First-principles data

We ran r²SCAN on MoSBr (F-43m) and found that its minimum Mo–S interatomic distance is 2.34 Å and its minimum Mo–Br interatomic distance is 2.78 Å.